Formula, Symmetry, Case, Functional, Enthalpy of formation [eV atom⁻¹], measured
Ca₃Ga₄ intermetallic, "Immm, #71", -, DFT (r2SCAN), -0.55, -
V₅Ge₃B, "P6₃/mcm, #193", -, DFT (r2SCAN), -0.50, -
RuIn₂ intermetallic, "P4/mmm, #123", -, DFT (r2SCAN), -0.17, -
CuBeGaTe₃ (copper beryllium gallium telluride), "Cm, #8", -, DFT (r2SCAN), -0.36, -
YRu2CP, Cmcm, -, r2SCAN+rVV10, -0.79, -
In₂SbS, "P4/mmm, #123", -, r2SCAN+rVV10, -0.35, -
Ca₂LaGe₄ (calcium lanthanum germanide), "Immm, #71", -, DFT (r2SCAN), -0.73, -
AlGeO₃, "P3̄1m, #162", -, DFT (r2SCAN), -2.46, -
In₂Ga₄O₉ (indium gallium oxide), "C2/m, #12", -, DFT (r2SCAN), -2.00, -
Zr₃₀Nb₆C₃₀F, "Cm, #8", non-spin-polarized, DFT (r2SCAN), -0.94, -
FeCo₃Ni₃ intermetallic, "R3, #146", -, DFT (r2SCAN), -0.03, -
Y2S3, Fddd, -, DFT (r2SCAN), -2.39, Y2S3 (P21/m): formation enthalpy -1180 kJ/mol (298 K)